First-principles data

Formula & Space group & Method & Magnetic moment [μB/atom] \\
\hline
RuCu$_4$Zn$_2$ & R$\bar{3}$m & r2SCAN & 0.0 \\
Ca(N3)2 & I422 & r2SCAN & 0.0 \\